Calculated properties

crystal	symmetry	case	theory	remark	ε(-1/-2) − E_VBM at ΔV/V = -1.5% (hydrostatic) [eV]	ε(-1/-2) − E_VBM at ΔV/V = +1.5% (hydrostatic) [eV]	thermodynamic transition level ε(-1/-2) relative to the valence band maximum under -2% biaxial strain in the (001) plane [eV]	thermodynamic transition level ε(-1/-2) relative to the valence band maximum under +2% biaxial strain in the (001) plane [eV]	Fermi level above E_V at which the stable charge state changes between -1 and -2, for the lowest-energy defect orientation at -1% strain under uniaxial stress along [100] [eV]	Fermi level above E_V at which the stable charge state changes between -1 and -2, for the lowest-energy defect orientation at +1% strain under uniaxial stress along [100] [eV]
alpha-quartz SiO2	P3221	Al on Si's site next to interstitial F, in its lowest form at each charge	HSE	the pair may not be bound; the supercell may bias an open shell's anisotropy; not checked against measurements	3.455	3.465	3.441	3.482	3.433	3.442